1. chalcopyrite copper indium diselenide, (110) surface plane, film 4.1 angstroms in thickness: LDA (remark: doubtful: it includes the strain energy of another functional's geometry) E$_{surf}$ 0.45 J m-2
2. Sc5InN6 (C2/m), (100) surface, 6.8 Å film: rSCAN (remark: doubtful: it includes the strain energy of another functional's geometry) E$_{surf}$ 1.37 J m-2
3. ZrPtGe$_{2}$ (Pmn2$_{1}$, no. 31), (100) surface plane, film 8.2 angstroms in thickness: r2SCAN (remark: doubtful: it includes the strain energy of another functional's geometry) E$_{surf}$ 1.28 J m-2
4. TaNbTc2 (Fm-3m), (110) surface, 9.0 Å film: PBE E$_{surf}$ 2.82 J m-2